thermal ALD of Mo on Mo(110) from Mo(C6H6)(CO)3, then NH3, doses: 10 Pa for 2 s then 100 Pa for 10 s, with 5 s purges
functional: a mean-field microkinetic model on r²SCAN+rVV10//rev-vdW-DF2 (worse than guessing on published processes)
remark: this model missed its lab check; the model has no sink for the precursor's carbon, so any that stays limits growth; no growth of Mo, with solid C favoured; that may be false, as this functional puts deposition too far uphill; the precursor alone deposits more if its residues can form a compound
net GPC (Mo, 400 °C): 0.025 atoms/nm²